First-principles data

crystal	space group	case	theory	remark	work function φ [eV]
TiCrAlC	P-6m2	(11-20) surface, 7.3 Å film	DFT (LDA)	doubtful: the result may owe much to the strain of another method's geometry	3.49